DFT results

NbPo2H (R3m), two-dimensional crystal, layer count 3 | HSE06+D3 | out-of-plane distance between the outermost atoms 19.02 Å | mean spacing of neighbouring layers 7.512 Å
CuAsO2, neutral O vacancy in a sheet, 32-atom cell | LDA (remark: doubtful) | ionization potential 4.8 eV
SnCo3Ge2 (P6/mmm), zinc atom occupying a tin lattice site (Zn_Sn), 1 out of 6 | optPBE-vdW | electronic DOS in a window of about ±0.4 eV centered on the Fermi energy 0.722 states/eV per atom
PdCuAg3Au3 (C2) | EAM (force field) | formation energy referenced to the I4/mmm phases of PdCuAu6 and PdCuAg6 0.355 meV per atom